{"compound": "V2Si2O9", "space_group": "#31", "method": "r2SCAN meta-GGA", "magnetic moment [μB/atom]": 0.00}